Relaxed structures from a DFT study of Ge at the Σ7 (0001) twist grain boundary in hcp Ru

They can include metastable forms and reference structures, such as a clean host or a free molecule. Learned potentials proposed many of the starting structures, and made any amorphous part.

A periodic cell (GeRu251), relaxed in r2SCAN with the first 42 atoms held:
252
Lattice="12.3917 0 0 -6.1959 10.7316 0 0 0 25.8435" pbc="T T T"
Ru 8.261 0 1.094
Ru 2.065 3.577 1.094
Ru -4.131 7.154 1.094
Ru 5.596 0.525 1.155
Ru 2.943 1.006 1.155
Ru 0.365 1.547 1.186
Ru 10.049 2.046 1.155
Ru 7.354 2.487 1.186
Ru 4.674 3.119 1.186
Ru -0.6 4.102 1.155
Ru 9.139 4.584 1.155
Ru 6.561 5.124 1.186
Ru 3.853 5.623 1.155
Ru 1.158 6.065 1.186
Ru -1.523 6.697 1.186
Ru 5.596 7.679 1.155
Ru 2.943 8.161 1.155
Ru 0.365 8.702 1.186
Ru -2.343 9.2 1.155
Ru -5.039 9.642 1.186
Ru 4.674 10.274 1.186
Ru 4.131 0 24.749
Ru 6.796 0.525 24.688
Ru 9.449 1.006 24.688
Ru -0.365 1.547 24.658
Ru 2.343 2.046 24.688
Ru 5.038 2.487 24.658
Ru 7.718 3.119 24.658
Ru -2.065 3.577 24.749
Ru 0.6 4.102 24.688
Ru 3.253 4.584 24.688
Ru 5.831 5.124 24.658
Ru 8.539 5.623 24.688
Ru -1.158 6.065 24.658
Ru 1.522 6.697 24.658
Ru 4.131 7.154 24.749
Ru 6.796 7.679 24.688
Ru -2.943 8.161 24.688
Ru -0.365 8.702 24.658
Ru 2.343 9.2 24.688
Ru 5.038 9.642 24.658
Ru -4.674 10.274 24.658
Ru 4.129 0 3.299
Ru 1.484 0.496 3.255
Ru 11.22 1.04 3.254
Ru 8.563 1.527 3.254
Ru 5.881 2.044 3.255
Ru 3.236 2.551 3.256
Ru 0.59 3.076 3.254
Ru -2.067 3.578 3.307
Ru 7.681 4.071 3.253
Ru 5.024 4.616 3.255
Ru 2.367 5.104 3.256
Ru -0.316 5.621 3.253
Ru -2.961 6.129 3.254
Ru 6.786 6.654 3.256
Ru 4.13 7.155 3.298
Ru 1.485 7.649 3.254
Ru -1.172 8.193 3.255
Ru -3.829 8.682 3.256
Ru 5.88 9.198 3.255
Ru 3.235 9.706 3.255
Ru 0.59 10.23 3.256
Ru 8.259 -0.001 5.363
Ru 5.604 0.509 5.38
Ru 2.952 1.022 5.38
Ru 0.3 1.533 5.399
Ru 10.029 2.045 5.379
Ru 7.372 2.549 5.398
Ru 4.716 3.072 5.392
Ru 2.066 3.576 5.363
Ru -0.591 4.087 5.379
Ru 9.147 4.6 5.38
Ru 6.496 5.11 5.39
Ru 3.834 5.623 5.379
Ru 1.176 6.128 5.389
Ru -1.48 6.648 5.399
Ru -4.131 7.155 5.363
Ru 5.603 7.663 5.38
Ru 2.952 8.176 5.38
Ru 0.301 8.687 5.392
Ru -2.363 9.201 5.38
Ru -5.02 9.704 5.392
Ru 4.717 10.226 5.389
Ru 1.474 0.506 7.534
Ru 11.212 1.028 7.525
Ru 8.553 1.53 7.533
Ru 5.892 2.045 7.534
Ru 3.241 2.554 7.54
Ru 0.59 3.067 7.534
Ru 7.672 4.082 7.525
Ru 5.015 4.605 7.529
Ru 2.36 5.11 7.54
Ru -0.305 5.621 7.524
Ru -2.956 6.134 7.534
Ru 6.782 6.645 7.54
Ru 1.476 7.661 7.529
Ru -1.179 8.18 7.534
Ru -3.837 8.686 7.54
Ru 5.892 9.198 7.529
Ru 3.241 9.708 7.54
Ru 0.588 10.222 7.54
Ru 4.128 0 7.557
Ru 10.323 3.577 7.565
Ru 4.128 7.154 7.558
Ru 8.259 0 9.618
Ru 2.063 3.578 9.618
Ru 8.258 7.154 9.618
Ru 5.599 0.505 9.663
Ru 2.955 1.021 9.663
Ru 0.31 1.531 9.665
Ru 10.019 2.051 9.652
Ru 7.362 2.539 9.664
Ru 4.705 3.081 9.667
Ru -0.594 4.075 9.652
Ru 9.155 4.604 9.652
Ru 6.51 5.113 9.659
Ru 3.829 5.626 9.668
Ru 1.169 6.11 9.658
Ru -1.486 6.659 9.665
Ru 5.601 7.659 9.669
Ru 2.954 8.176 9.668
Ru 0.312 8.69 9.667
Ru -2.366 9.205 9.663
Ru -5.026 9.69 9.666
Ru 4.703 10.238 9.659
Ru 1.517 0.453 11.736
Ru 11.239 1.062 11.749
Ru 5.825 2.032 11.737
Ru 7.685 4.04 11.75
Ru 5.061 4.665 11.733
Ru 1.505 7.588 11.732
Ru -1.158 8.243 11.735
Ru 5.813 9.208 11.734
Ru 4.128 -0.001 11.827
Ru 8.49 1.504 11.773
Ru 3.229 2.568 11.763
Ru 0.643 3.026 11.773
Ru 2.336 5.105 11.766
Ru -0.348 5.629 11.75
Ru -2.948 6.199 11.773
Ru 6.798 6.627 11.765
Ru 4.128 7.155 11.829
Ru -3.845 8.669 11.764
Ru 3.248 9.729 11.765
Ru 0.606 10.224 11.762
Ge 10.323 3.577 11.873
Ru 2.07 3.583 14.021
Ru 8.259 7.153 14.021
Ru 2.072 10.727 14.021
Ru 10.879 0.458 14.132
Ru 1.158 1.096 14.105
Ru 3.857 1.531 14.077
Ru 6.572 2.029 14.105
Ru 9.143 2.557 14.084
Ru -0.587 3.058 14.086
Ru 4.681 4.035 14.109
Ru 7.354 4.662 14.132
Ru -2.351 5.114 14.085
Ru 0.366 5.61 14.131
Ru 2.943 6.15 14.075
Ru 5.597 6.625 14.076
Ru -1.523 7.607 14.106
Ru 1.159 8.24 14.109
Ru 3.861 8.687 14.075
Ru 6.562 9.186 14.108
Ru -3.249 9.725 14.077
Ru -0.598 10.206 14.077
Ru 4.133 0 16.217
Ru 6.791 0.502 16.179
Ru 9.435 1.024 16.183
Ru -0.31 1.536 16.182
Ru 2.371 2.05 16.18
Ru 5.028 2.538 16.177
Ru 7.686 3.08 16.183
Ru -2.062 3.578 16.214
Ru 0.597 4.079 16.184
Ru 3.242 4.603 16.18
Ru 5.881 5.113 16.179
Ru 8.566 5.629 16.184
Ru -1.17 6.115 16.182
Ru 1.492 6.661 16.179
Ru 4.133 7.155 16.219
Ru 6.789 7.657 16.18
Ru -2.956 8.18 16.179
Ru -0.311 8.689 16.177
Ru 2.371 9.203 16.18
Ru 5.029 9.689 16.179
Ru -4.707 10.237 16.177
Ru 10.915 0.505 18.311
Ru 1.179 1.027 18.316
Ru 3.837 1.53 18.304
Ru 6.498 2.043 18.316
Ru 9.153 2.556 18.305
Ru -0.592 3.069 18.306
Ru 2.069 3.577 18.289
Ru 4.719 4.082 18.315
Ru 7.374 4.604 18.311
Ru -2.359 5.105 18.306
Ru 0.303 5.621 18.311
Ru 2.956 6.131 18.304
Ru 5.606 6.646 18.305
Ru -4.13 7.156 18.289
Ru -1.477 7.66 18.316
Ru 1.178 8.182 18.315
Ru 3.835 8.684 18.305
Ru 6.499 9.198 18.315
Ru -3.242 9.71 18.303
Ru -0.591 10.221 18.304
Ru 2.066 10.729 18.289
Ru 4.132 0 20.48
Ru 6.788 0.509 20.463
Ru 9.441 1.022 20.465
Ru -0.3 1.533 20.454
Ru 2.364 2.046 20.463
Ru 5.021 2.549 20.454
Ru 7.676 3.072 20.454
Ru -2.064 3.577 20.479
Ru 0.593 4.087 20.464
Ru 3.244 4.6 20.465
Ru 5.896 5.11 20.452
Ru 8.559 5.623 20.464
Ru -1.175 6.127 20.455
Ru 1.48 6.649 20.452
Ru 4.132 7.154 20.481
Ru 6.788 7.663 20.464
Ru -2.951 8.178 20.464
Ru -0.301 8.687 20.454
Ru 2.363 9.2 20.464
Ru 5.02 9.705 20.452
Ru -4.716 10.227 20.454
Ru 8.261 0 22.547
Ru 2.065 3.576 22.546
Ru -4.131 7.154 22.547
Ru 10.906 0.494 22.59
Ru 1.171 1.039 22.59
Ru 3.827 1.526 22.588
Ru 6.51 2.043 22.589
Ru 9.155 2.551 22.589
Ru -0.592 3.075 22.588
Ru 4.71 4.071 22.589
Ru 7.367 4.616 22.59
Ru -2.369 5.103 22.588
Ru 0.315 5.62 22.59
Ru 2.959 6.128 22.588
Ru 5.605 6.653 22.588
Ru -1.486 7.648 22.589
Ru 1.171 8.193 22.59
Ru 3.827 8.681 22.588
Ru 6.51 9.197 22.59
Ru -3.237 9.705 22.588
Ru -0.592 10.23 22.588

A periodic cell (GeRu251), relaxed in r2SCAN with the first 42 atoms held:
252
Lattice="12.3917 0 0 -6.1959 10.7316 0 0 0 25.8435" pbc="T T T"
Ru 8.261 0 1.094
Ru 2.065 3.577 1.094
Ru -4.131 7.154 1.094
Ru 5.596 0.525 1.155
Ru 2.943 1.006 1.155
Ru 0.365 1.547 1.186
Ru 10.049 2.046 1.155
Ru 7.354 2.487 1.186
Ru 4.674 3.119 1.186
Ru -0.6 4.102 1.155
Ru 9.139 4.584 1.155
Ru 6.561 5.124 1.186
Ru 3.853 5.623 1.155
Ru 1.158 6.065 1.186
Ru -1.523 6.697 1.186
Ru 5.596 7.679 1.155
Ru 2.943 8.161 1.155
Ru 0.365 8.702 1.186
Ru -2.343 9.2 1.155
Ru -5.039 9.642 1.186
Ru 4.674 10.274 1.186
Ru 4.131 0 24.749
Ru 6.796 0.525 24.688
Ru 9.449 1.006 24.688
Ru -0.365 1.547 24.658
Ru 2.343 2.046 24.688
Ru 5.038 2.487 24.658
Ru 7.718 3.119 24.658
Ru -2.065 3.577 24.749
Ru 0.6 4.102 24.688
Ru 3.253 4.584 24.688
Ru 5.831 5.124 24.658
Ru 8.539 5.623 24.688
Ru -1.158 6.065 24.658
Ru 1.522 6.697 24.658
Ru 4.131 7.154 24.749
Ru 6.796 7.679 24.688
Ru -2.943 8.161 24.688
Ru -0.365 8.702 24.658
Ru 2.343 9.2 24.688
Ru 5.038 9.642 24.658
Ru -4.674 10.274 24.658
Ru 4.132 0.004 3.299
Ru 1.488 0.498 3.254
Ru 11.223 1.043 3.253
Ru 8.567 1.532 3.264
Ru 5.882 2.047 3.251
Ru 3.237 2.555 3.255
Ru 0.595 3.08 3.253
Ru -2.066 3.582 3.3
Ru 7.685 4.075 3.257
Ru 5.026 4.621 3.251
Ru 2.37 5.109 3.255
Ru -0.312 5.625 3.262
Ru -2.958 6.13 3.257
Ru 6.789 6.656 3.262
Ru 4.133 7.159 3.299
Ru 1.489 7.653 3.255
Ru -1.168 8.198 3.252
Ru -3.827 8.687 3.254
Ru 5.883 9.202 3.254
Ru 3.238 9.71 3.256
Ru 0.594 10.234 3.256
Ru 8.267 0.008 5.366
Ru 5.61 0.516 5.379
Ru 2.958 1.03 5.38
Ru 0.309 1.54 5.395
Ru 10.036 2.049 5.379
Ru 7.374 2.55 5.384
Ru 4.722 3.079 5.391
Ru 2.072 3.584 5.362
Ru -0.581 4.093 5.375
Ru 9.156 4.606 5.401
Ru 6.499 5.118 5.387
Ru 3.841 5.63 5.38
Ru 1.183 6.133 5.393
Ru -1.468 6.662 5.381
Ru -4.128 7.166 5.362
Ru 5.612 7.67 5.382
Ru 2.959 8.183 5.381
Ru 0.307 8.696 5.391
Ru -2.356 9.209 5.383
Ru -5.014 9.712 5.392
Ru 4.724 10.234 5.391
Ru 1.486 0.517 7.531
Ru 11.223 1.041 7.527
Ru 8.56 1.537 7.538
Ru 5.899 2.056 7.527
Ru 3.251 2.569 7.543
Ru 0.599 3.081 7.538
Ru -2.059 3.588 7.516
Ru 7.682 4.092 7.5
Ru 5.026 4.617 7.529
Ru 2.373 5.121 7.541
Ru -0.29 5.635 7.526
Ru -2.944 6.147 7.502
Ru 6.79 6.659 7.539
Ru 1.488 7.673 7.528
Ru -1.169 8.194 7.528
Ru -3.827 8.701 7.538
Ru 5.9 9.212 7.53
Ru 3.25 9.72 7.539
Ru 0.598 10.233 7.541
Ru 4.141 0.012 7.559
Ru 4.138 7.166 7.558
Ru 8.271 0.009 9.623
Ru 2.063 3.592 9.622
Ru -4.13 7.181 9.627
Ru 5.623 0.532 9.669
Ru 2.971 1.043 9.663
Ru 0.323 1.552 9.665
Ru 10.027 2.054 9.667
Ru 7.37 2.533 9.676
Ru 4.724 3.099 9.669
Ru -0.573 4.104 9.669
Ge 9.187 4.641 9.679
Ru 6.526 5.136 9.668
Ru 3.86 5.638 9.668
Ru 1.188 6.131 9.664
Ru -1.458 6.68 9.668
Ru 5.612 7.675 9.665
Ru 2.973 8.196 9.665
Ru 0.318 8.694 9.667
Ru -2.356 9.22 9.669
Ru -5.007 9.699 9.667
Ru 4.715 10.272 9.669
Ru 1.534 0.483 11.732
Ru 11.249 1.109 11.739
Ru 5.845 2.051 11.745
Ru 5.064 4.691 11.742
Ru -0.331 5.639 11.737
Ru 1.538 7.631 11.735
Ru -1.138 8.272 11.737
Ru 5.844 9.209 11.734
Ru 4.145 0.018 11.826
Ru 8.552 1.538 11.772
Ru 3.268 2.591 11.77
Ru 0.606 3.074 11.764
Ru 7.766 4.062 11.757
Ru 2.362 5.124 11.761
Ru -2.926 6.206 11.827
Ru 6.8 6.657 11.764
Ru 4.143 7.168 11.832
Ru -3.847 8.707 11.765
Ru 3.268 9.743 11.772
Ru 0.61 10.224 11.767
Ru -2.018 3.58 11.892
Ru 2.057 3.561 14.019
Ru 8.258 7.144 14.023
Ru 2.058 10.713 14.02
Ru 10.857 0.434 14.108
Ru 1.147 1.064 14.112
Ru 3.836 1.517 14.078
Ru 6.55 2.009 14.116
Ru 9.122 2.55 14.087
Ru -0.614 3.026 14.063
Ru 4.659 4.013 14.105
Ru 7.332 4.632 14.109
Ru -2.357 5.09 14.076
Ru 0.349 5.587 14.113
Ru 2.934 6.135 14.079
Ru 5.581 6.605 14.078
Ru -1.542 7.58 14.098
Ru 1.144 8.222 14.109
Ru 3.84 8.672 14.082
Ru 6.547 9.162 14.11
Ru -3.259 9.711 14.081
Ru -0.613 10.185 14.076
Ru 6.777 0.483 16.182
Ru 9.425 1.01 16.181
Ru -0.324 1.516 16.182
Ru 2.357 2.036 16.178
Ru 5.014 2.523 16.177
Ru 7.671 3.068 16.182
Ru 10.318 3.559 16.23
Ru 0.579 4.059 16.18
Ru 3.227 4.588 16.177
Ru 5.868 5.097 16.183
Ru 8.55 5.61 16.178
Ru -1.183 6.096 16.175
Ru 1.474 6.644 16.177
Ru 4.123 7.14 16.222
Ru 6.775 7.637 16.183
Ru -2.968 8.164 16.177
Ru -0.325 8.671 16.179
Ru 2.357 9.188 16.178
Ru 5.016 9.678 16.179
Ru -4.72 10.22 16.177
Ru -2.072 10.716 16.22
Ru 10.905 0.492 18.32
Ru 1.169 1.014 18.314
Ru 3.825 1.518 18.302
Ru 6.488 2.031 18.315
Ru 9.14 2.541 18.307
Ru -0.598 3.054 18.305
Ru 2.057 3.565 18.286
Ru 4.708 4.07 18.315
Ru 7.362 4.592 18.318
Ru -2.371 5.096 18.306
Ru 0.293 5.607 18.319
Ru 2.944 6.12 18.303
Ru 5.595 6.632 18.308
Ru 8.253 7.143 18.286
Ru -1.487 7.647 18.314
Ru 1.167 8.169 18.314
Ru 3.825 8.673 18.304
Ru 6.489 9.185 18.315
Ru -3.25 9.696 18.304
Ru -0.6 10.209 18.304
Ru 2.057 10.718 18.288
Ru 6.782 0.501 20.464
Ru 9.434 1.014 20.463
Ru -0.306 1.525 20.453
Ru 2.357 2.039 20.463
Ru 5.013 2.542 20.453
Ru 7.669 3.064 20.452
Ru 10.322 3.569 20.482
Ru 0.587 4.078 20.463
Ru 3.238 4.592 20.464
Ru 5.889 5.102 20.454
Ru 8.553 5.616 20.463
Ru -1.182 6.119 20.451
Ru 1.474 6.641 20.453
Ru 4.125 7.147 20.481
Ru 6.782 7.656 20.463
Ru -2.958 8.169 20.464
Ru -0.307 8.68 20.453
Ru 2.357 9.192 20.464
Ru 5.014 9.695 20.454
Ru -4.721 10.218 20.453
Ru -2.07 10.724 20.48
Ru 2.062 3.573 22.547
Ru 8.258 7.149 22.546
Ru 2.062 10.727 22.546
Ru 10.903 0.49 22.59
Ru 1.168 1.035 22.59
Ru 3.824 1.522 22.588
Ru 6.508 2.039 22.59
Ru 9.152 2.547 22.588
Ru -0.595 3.072 22.587
Ru 4.707 4.067 22.589
Ru 7.364 4.612 22.59
Ru -2.371 5.1 22.587
Ru 0.311 5.616 22.59
Ru 2.956 6.124 22.588
Ru 5.601 6.649 22.588
Ru -1.489 7.645 22.589
Ru 1.168 8.189 22.59
Ru 3.824 8.677 22.589
Ru 6.508 9.194 22.589
Ru -3.24 9.701 22.589
Ru -0.595 10.226 22.588

A periodic cell (GeRu251), relaxed in r2SCAN with the first 42 atoms held:
252
Lattice="12.3917 0 0 -6.1959 10.7316 0 0 0 25.8435" pbc="T T T"
Ru 8.261 0 1.094
Ru 2.065 3.577 1.094
Ru -4.131 7.154 1.094
Ru 5.596 0.525 1.155
Ru 2.943 1.006 1.155
Ru 0.365 1.547 1.186
Ru 10.049 2.046 1.155
Ru 7.354 2.487 1.186
Ru 4.674 3.119 1.186
Ru -0.6 4.102 1.155
Ru 9.139 4.584 1.155
Ru 6.561 5.124 1.186
Ru 3.853 5.623 1.155
Ru 1.158 6.065 1.186
Ru -1.523 6.697 1.186
Ru 5.596 7.679 1.155
Ru 2.943 8.161 1.155
Ru 0.365 8.702 1.186
Ru -2.343 9.2 1.155
Ru -5.039 9.642 1.186
Ru 4.674 10.274 1.186
Ru 4.131 0 24.749
Ru 6.796 0.525 24.688
Ru 9.449 1.006 24.688
Ru -0.365 1.547 24.658
Ru 2.343 2.046 24.688
Ru 5.038 2.487 24.658
Ru 7.718 3.119 24.658
Ru -2.065 3.577 24.749
Ru 0.6 4.102 24.688
Ru 3.253 4.584 24.688
Ru 5.831 5.124 24.658
Ru 8.539 5.623 24.688
Ru -1.158 6.065 24.658
Ru 1.522 6.697 24.658
Ru 4.131 7.154 24.749
Ru 6.796 7.679 24.688
Ru -2.943 8.161 24.688
Ru -0.365 8.702 24.658
Ru 2.343 9.2 24.688
Ru 5.038 9.642 24.658
Ru -4.674 10.274 24.658
Ru 4.134 0.007 3.305
Ru 1.488 0.498 3.253
Ru 11.223 1.045 3.254
Ru 8.567 1.534 3.253
Ru 5.882 2.05 3.256
Ru 3.239 2.557 3.258
Ru 0.593 3.082 3.254
Ru -2.062 3.583 3.298
Ru 7.684 4.077 3.26
Ru 5.026 4.62 3.256
Ru 2.37 5.11 3.261
Ru -0.313 5.626 3.254
Ru -2.957 6.134 3.256
Ru 6.791 6.659 3.253
Ru 4.132 7.161 3.297
Ru 1.488 7.654 3.255
Ru -1.169 8.199 3.255
Ru -3.826 8.687 3.256
Ru 5.883 9.203 3.255
Ru 3.238 9.711 3.256
Ru 0.593 10.234 3.254
Ru 8.268 0.01 5.364
Ru 5.612 0.516 5.378
Ru 2.955 1.029 5.378
Ru 0.306 1.543 5.394
Ru 10.037 2.056 5.38
Ru 7.382 2.559 5.387
Ru 4.722 3.081 5.407
Ru 2.067 3.589 5.361
Ru -0.586 4.095 5.38
Ru 9.154 4.608 5.381
Ru 6.509 5.125 5.386
Ru 3.837 5.638 5.376
Ru 1.183 6.135 5.394
Ru -1.473 6.659 5.391
Ru -4.125 7.165 5.364
Ru 5.61 7.674 5.383
Ru 2.959 8.187 5.38
Ru 0.308 8.697 5.392
Ru -2.355 9.211 5.383
Ru -5.013 9.712 5.392
Ru 4.722 10.237 5.392
Ru 1.485 0.524 7.528
Ru 11.222 1.047 7.533
Ru 8.565 1.549 7.54
Ru 5.903 2.057 7.499
Ru 3.248 2.566 7.506
Ru 0.597 3.085 7.541
Ru 7.686 4.099 7.529
Ru 5.026 4.625 7.497
Ru 2.368 5.128 7.541
Ru -0.294 5.638 7.529
Ru -2.942 6.149 7.538
Ru 6.795 6.663 7.539
Ru 1.485 7.678 7.532
Ru -1.168 8.197 7.529
Ru -3.826 8.701 7.541
Ru 5.903 9.215 7.532
Ru 3.25 9.727 7.542
Ru 0.597 10.24 7.54
Ru 4.138 0.01 7.557
Ru -2.056 3.595 7.559
Ru 4.137 7.168 7.559
Ru 8.269 0.023 9.624
Ru 2.069 3.608 9.632
Ru -4.124 7.168 9.619
Ru 5.612 0.51 9.678
Ru 2.973 1.029 9.664
Ru 0.326 1.558 9.671
Ru 10.016 2.073 9.668
Ru 7.383 2.573 9.675
Ge 4.716 3.143 9.652
Ru -0.567 4.099 9.667
Ru 9.173 4.63 9.662
Ru 6.54 5.143 9.676
Ru 3.831 5.654 9.687
Ru 1.182 6.14 9.667
Ru -1.473 6.682 9.667
Ru 5.614 7.683 9.665
Ru 2.977 8.198 9.661
Ru 0.319 8.731 9.669
Ru -2.354 9.221 9.666
Ru -5.004 9.732 9.666
Ru 4.719 10.264 9.664
Ru 1.538 0.496 11.74
Ru 11.24 1.122 11.739
Ru 7.743 4.072 11.738
Ru -0.344 5.638 11.738
Ru 1.53 7.655 11.729
Ru -1.143 8.275 11.744
Ru 5.85 9.224 11.731
Ru 4.138 0.008 11.839
Ru 8.546 1.558 11.767
Ru 5.809 2.109 11.76
Ru 3.279 2.623 11.798
Ru 0.604 3.082 11.768
Ru -2.05 3.6 11.828
Ru 5.093 4.792 11.838
Ru 2.337 5.136 11.771
Ru -2.925 6.182 11.774
Ru 6.824 6.681 11.752
Ru 4.138 7.199 11.823
Ru -3.835 8.718 11.762
Ru 3.266 9.761 11.77
Ru 0.604 10.238 11.773
Ru 2.056 3.547 14.01
Ru 5.565 6.584 14.043
Ru 8.264 7.135 14.02
Ru 2.062 10.711 14.016
Ru 10.86 0.431 14.106
Ru 1.141 1.058 14.114
Ru 3.833 1.496 14.095
Ru 6.558 1.987 14.097
Ru 9.134 2.552 14.084
Ru -0.617 3.027 14.076
Ru 4.628 3.965 14.098
Ru 7.344 4.63 14.113
Ru -2.362 5.092 14.08
Ru 0.35 5.581 14.118
Ru 2.928 6.133 14.089
Ru -1.535 7.583 14.107
Ru 1.147 8.211 14.112
Ru 3.84 8.668 14.078
Ru 6.543 9.153 14.11
Ru -3.265 9.697 14.087
Ru -0.615 10.181 14.082
Ru 6.778 0.476 16.184
Ru 9.423 1.006 16.177
Ru -0.325 1.515 16.182
Ru 2.354 2.032 16.182
Ru 5.018 2.513 16.181
Ru 7.67 3.06 16.174
Ru 10.317 3.558 16.221
Ru 0.578 4.058 16.187
Ru 3.228 4.581 16.175
Ru 5.867 5.086 16.175
Ru 8.549 5.609 16.178
Ru -1.182 6.096 16.18
Ru 1.475 6.639 16.182
Ru 4.126 7.132 16.213
Ru 6.774 7.63 16.176
Ru -2.969 8.158 16.179
Ru -0.324 8.668 16.183
Ru 2.358 9.186 16.178
Ru 5.015 9.672 16.176
Ru -4.722 10.214 16.177
Ru -2.074 10.709 16.227
Ru 10.904 0.49 18.314
Ru 1.167 1.011 18.316
Ru 3.824 1.515 18.305
Ru 6.49 2.027 18.316
Ru 9.14 2.54 18.303
Ru -0.6 3.053 18.306
Ru 2.057 3.563 18.287
Ru 4.708 4.066 18.314
Ru 7.363 4.589 18.316
Ru -2.373 5.094 18.302
Ru 0.292 5.605 18.317
Ru 2.945 6.118 18.308
Ru 5.597 6.628 18.301
Ru 8.251 7.14 18.288
Ru -1.488 7.645 18.316
Ru 1.168 8.167 18.317
Ru 3.826 8.669 18.302
Ru 6.488 9.181 18.312
Ru -3.252 9.693 18.306
Ru -0.599 10.206 18.309
Ru 2.058 10.716 18.288
Ru 7.671 3.063 20.45
Ru 6.783 0.5 20.464
Ru 9.434 1.014 20.463
Ru -0.307 1.524 20.453
Ru 2.356 2.037 20.463
Ru 5.013 2.541 20.453
Ru 10.321 3.569 20.48
Ru 0.586 4.077 20.464
Ru 3.238 4.59 20.462
Ru 5.889 5.101 20.454
Ru 8.552 5.614 20.462
Ru -1.183 6.118 20.454
Ru 1.474 6.64 20.452
Ru 4.125 7.145 20.478
Ru 6.781 7.655 20.463
Ru -2.958 8.168 20.464
Ru -0.307 8.678 20.454
Ru 2.358 9.192 20.464
Ru 5.014 9.695 20.451
Ru -4.723 10.217 20.453
Ru -2.071 10.722 20.481
Ru 2.062 3.572 22.546
Ru 8.258 7.149 22.547
Ru 2.062 10.726 22.547
Ru 10.903 0.489 22.589
Ru 1.168 1.034 22.59
Ru 3.824 1.522 22.588
Ru 6.507 2.039 22.589
Ru 9.151 2.546 22.589
Ru -0.595 3.071 22.588
Ru 4.707 4.067 22.588
Ru 7.364 4.612 22.59
Ru -2.372 5.099 22.588
Ru 0.311 5.616 22.589
Ru 2.956 6.123 22.589
Ru 5.601 6.648 22.586
Ru -1.489 7.644 22.59
Ru 1.168 8.188 22.589
Ru 3.825 8.676 22.588
Ru 6.507 9.193 22.589
Ru -3.24 9.701 22.589
Ru -0.594 10.226 22.587
